Simulation summary

* N6Ta5 (P6_3/mcm), additional atom of antimony, on a Ta site, having kicked out the Ta atom: r2SCAN Bader charge of Sb 1.94 e, magnetic moment of Sb 0 μB, relaxation volume 15.8 Å³, shortest Sb-N distance 2.08 Å
* In-O bond-breaking reaction in wet etching of In silicate (cluster model [In(OH)3-OSi(OH)3]⁻) by aqueous H3PO4, 3 additional explicit waters, etchant concentration 1 mol/L, via initial coordination of the entering group to the metal: ωB97M-V/SMD//B3LYP-D4 (remark: this method missed its lab check; in ωB97M-V/SMD it lies below a neighboring minimum, so is no barrier from that side; includes the metal's uptake of water; the metal may hold too few waters; forms with a further bridge, which can be much lower, were left out) Gibbs energy of the second transition state relative to the separated reactants (H transfer, 25 °C) -63.5 kJ/mol
* sphalerite-type CdTe, P interstitial: G0W0 from r²SCAN + r²SCAN+rVV10 relaxation energies (remark: a lower state may be missing; spin-orbit coupling matters here, and is left out; a charge may not be stable; not converged with the cell's size; not checked against measurements) transition level above valence band (+2/+1) 0.10 eV
* O2Sn (P4_2/mnm), rutile-type structure, uniaxial tension along [001], other stresses relaxed: r2SCAN volume change (at 15% tensile strain) 4.7 %, volume change (at 17.5% tensile strain) 5.5 %, volume change (at 20% tensile strain) 6.6 %
* the reaction Ru(tmm)(CO)3* → Ru(CH2C(CH)CH2)(CO)3* + H* on Ru(10-15) precovered with 8.9 CO per nm², 1.69 nm² cell, tmm: trimethylenemethane: rev-vdW-DF2 C-H distance in the transition state (breaking bond) 1.71 Å, magnitude of the transition state's imaginary frequency (rigid slab) 680 cm-1, net Bader charge on the adsorbate in the transition state -0.70 e, zero-point correction to the forward barrier -0.14 eV
* low-density a-InGaZnO4 (ρ = 5.24 g/cm³), O atom (bonded to 2 Ga and 1 Zn; to 2 Ga and 2 Zn without the defect; 2.87 Å from the defect) at interstitial H (charge +1; as a hydroxyl; nearest metals Zn at 2.5 Å, In at 2.7 Å, Zn at 3.0 Å, Zn at 3.1 Å and Ga at 3.4 Å): r2SCAN (remark: not checked against measurements; a learned potential made the glass; includes a lasting rearrangement of the glass; without the cell's charged background, about 0.2 eV higher per unit of positive charge; with the core hole its sign may differ) initial-state O 1s binding-energy shift (relative to its element's mean in the defect-free film) 0.08 eV, initial-state O 1s binding-energy shift (relative to the same atom without the defect) -0.67 eV
* galena (PbS) (Fm-3m), Hf dopant on a Pb site, dopant-favourable growth limit, (Δμ_Hf, Δμ_Pb) = (-2.83, 0) eV with respect to the elements: r²SCAN+rVV10 with HSE06 band edges (remark: not checked against measurements) formation energy with Fermi level at valence band top (charge +2) -0.96 eV, formation energy with Fermi level in mid gap -0.15 eV
* TaN (P-6m2), free-standing 0.72 nm thick (0001) film, 5 atomic layers, both faces Ta-terminated, with 6.7 H atoms/nm² adsorbed in an ordered layer on the top face: RPBE on rescaled r²SCAN geometries (remark: functionals differ widely on its moments) density of states at the Fermi level (per atom of the conductor) 0.363 states/(eV atom)